Simulation summary

When Al<sub>4</sub>SnFe<sub>7</sub> in P-3m1 is calculated with HSEsol, the calculated band gap is 0.0 eV.